[DFT-PBEsol] MgCd4SeTe4 in Cm: ΔH_f = -0.50 eV atom⁻¹
[LDA+SOC] La2AsTe in Pmmn (remark: doubtful: it includes the strain energy of another functional's geometry): ΔH_f = -1.59 eV atom⁻¹
[rev-vdW-DF2] Mg2VBr6 in C2/m: ΔH_f = -1.53 eV atom⁻¹
[PET-MAD-S 1.6 (machine-learned potential)] Lu4Se3S in Pm-3m: ΔH_f = -1.89 eV atom⁻¹
[hybrid DFT (HSE06)] Pd4Pt4Si3Ge in I4mm: ΔH_f = -0.77 eV atom⁻¹
[SevenNet-0 (machine-learned potential)] MgZnO2 in Pmmn: ΔH_f = -2.04 eV atom⁻¹
[vdW-DF-cx] TaWSi in Ima2 (remark: doubtful: it includes the strain energy of another functional's geometry): ΔH_f = -0.34 eV atom⁻¹
[hybrid DFT (HSE06)] BaHfF6 in Cmme (remark: doubtful: two programs disagree under PBEsol): ΔH_f = -4.08 eV atom⁻¹
[DFT-PBEsol] Be2ZnCdSTe3 in C2: ΔH_f = -0.41 eV atom⁻¹
[hybrid DFT (HSE06)] Sr4ZnCdGe4O2S12 in P-4: ΔH_f = -1.37 eV atom⁻¹
[DFT-PBEsol] HgZnTe2 in I-42d: ΔH_f = -0.27 eV atom⁻¹
[GAM] Ir8AgPtCu2 in Imm2: ΔH_f = 0.28 eV atom⁻¹
[DFT (r2SCAN)] Zn8InGa3Mg4 in P-1: ΔH_f = 0.02 eV atom⁻¹
[DFT-PBEsol] half-Heusler ZrPdGe: ΔH_f = -0.83 eV atom⁻¹
[DFT-PBEsol] MgZn5Ge3O12 in P1: ΔH_f = -1.73 eV atom⁻¹
[rSCAN] CaMg3Ti4O12 in Pm (remark: doubtful: it includes the strain energy of another functional's geometry): ΔH_f = -3.28 eV atom⁻¹